Calculated properties

[PBE] Nb2CSn MAX phase, Sb-on-Sn substitution (Sb_Sn), 25% Sb: mean density of states in a window of roughly ±0.4 eV centred on E_F = 0.498 states/eV per atom
[PBE] Ti4GeSi7 (space group C2), Hf substituting for Ti (next to 10 Si), 8.33% Hf: mean density of states in a window of roughly ±0.4 eV centred on E_F = 0.362 states/eV per atom
[optB88-vdW] Pt3CuAl8 (space group Cmmm), Sn substituting for Al (next to 4 Pt), 1 in 16: mean density of states in a window of roughly ±0.4 eV centred on E_F = 0.368 states/eV per atom
[PW91] ScTaC2 (space group R-3m), neutral interstitial C (C_i), 28-atom cell: mean density of states in a window of roughly ±0.4 eV centred on E_F = 0.199 states/eV per atom
[PBE] HfZr2CN2 (space group Immm), neutral vacancy on the C sublattice (V_C), 30-atom cell: mean density of states in a window of roughly ±0.4 eV centred on E_F = 0.286 states/eV per atom
[PBE] Cu2NF (space group P-4m2), neutral vacancy on the F sublattice (V_F), 32-atom cell: mean density of states in a window of roughly ±0.4 eV centred on E_F = 0.380 states/eV per atom
[PBEsol] YSe (space group I4/mmm), Cl-on-Se substitution (Cl_Se), under -2.4% of biaxial strain in the (001) plane, 1 in 16: mean density of states in a window of roughly ±0.4 eV centred on E_F = 0.493 states/eV per atom
[r2SCAN+D3(BJ)-ATM] Ta5NbN3 (space group Cm), P-on-N substitution (P_N) (site 2 of 2), 1 in 9: mean density of states in a window of roughly ±0.4 eV centred on E_F = 0.389 states/eV per atom
[PBE] AlB2-type VB2 (space group P6/mmm), Ti-on-vanadium substitution (Ti_V), 1 in 8: mean density of states in a window of roughly ±0.4 eV centred on E_F = 0.404 states/eV per atom
[MS2] Sr2ZrRuO6 (space group I4/m), N-on-O substitution (N_O) (6-fold site), 16.7% N: mean density of states in a window of roughly ±0.4 eV centred on E_F = 0.165 states/eV per atom, DOS spin polarization near E_F = 50.25 %, net spin magnetization integrated over the cell = 2.849 μB, maximum local spin moment = 1.639 μB
[r2SCAN+SOC] LaCuGa3 (space group I4mm), neutral vacancy on the Ga sublattice (V_Ga) (5-fold site), 25-atom cell: mean density of states in a window of roughly ±0.4 eV centred on E_F = 0.371 states/eV per atom
[r2SCAN] Ti3Ta2Si3 (space group Ama2), Sb substituting for Si (site 3 of 3), 1 in 12: mean density of states in a window of roughly ±0.4 eV centred on E_F = 0.701 states/eV per atom
[r2SCAN] rutile WO2 (space group P42/mnm), N substituting for O, 6.25% N: mean density of states in a window of roughly ±0.4 eV centred on E_F = 0.300 states/eV per atom
[LDA] NiPd3 (space group Pm-3m): mean density of states in a window of roughly ±0.4 eV centred on E_F = 1.562 states/eV per atom, DOS spin polarization near E_F = -38.48 %, maximum local spin moment = 0.777 μB
[PBEsol] Ti2CN (space group Pmmm): mean density of states in a window of roughly ±0.4 eV centred on E_F = 0.314 states/eV per atom
[r2SCAN] α-Zr (space group P63/mmc), (11-20) surface, 9.6 Å film: mean density of states in a window of roughly ±0.4 eV centred on E_F = 1.167 states/eV per atom
[PBE] HfTi2C3 (space group P-3m1), W-on-Ti substitution (W_Ti), 25% W: mean density of states in a window of roughly ±0.4 eV centred on E_F = 0.225 states/eV per atom
[PBE] Hf3MoW2N6 (space group P3): mean density of states in a window of roughly ±0.4 eV centred on E_F = 0.176 states/eV per atom, ΔH_mix relative to HfWN2 (P-6) and HfMoN2 (P-6) = 0.997 meV per atom
[PBE] BiSb3 (space group Fm-3m) (remark: doubtful): mean density of states in a window of roughly ±0.4 eV centred on E_F = 0.614 states/eV per atom
[r2SCAN] Hf3TaSe7Te (space group P3m1): mean density of states in a window of roughly ±0.4 eV centred on E_F = 0.259 states/eV per atom
[r2SCAN] Ni2B (space group I4/mcm), Pt-on-Ni substitution (Pt_Ni), 1 in 16: mean density of states in a window of roughly ±0.4 eV centred on E_F = 0.608 states/eV per atom
[PBEsol] Li8Pt8ZnGa15 (space group F-43m): mean density of states in a window of roughly ±0.4 eV centred on E_F = 0.232 states/eV per atom
[r2SCAN+D3(BJ)] ordered WS0.75Te1.25 (space group Pm): mean density of states in a window of roughly ±0.4 eV centred on E_F = 0.229 states/eV per atom
[LDA (VWN)] MoRu4 (space group P-6m2): mean density of states in a window of roughly ±0.4 eV centred on E_F = 0.910 states/eV per atom